Ti₃O₃N₂ (Cmcm)
functional: DFT-PBEsol
ΔE_f: -2.4 eV atom⁻¹

TaRh₂B₂ (P3₁)
functional: DFT (r2SCAN)
ΔE_f: -0.6 eV atom⁻¹

BaRhH₂ (P3₁21)
functional: r2SCAN+rVV10
ΔE_f: -0.4 eV atom⁻¹

AgAlPo₂ (I4̄2d)
functional: hybrid DFT (HSE06)
ΔE_f: -0.3 eV atom⁻¹